DFT results

## intermetallic Co$_{8}$Pd (space group I4/mmm, tetragonal), compare: mixture
DFT-PBEsol results
volume calculated with the PBEsol functional: 10.97 Å3/atom
energy of formation ΔE$_{f}$ (GGA-PBEsol): 0.048 eV/atom
maximum local magnetic moment (PBEsol): 1.72 Bohr magnetons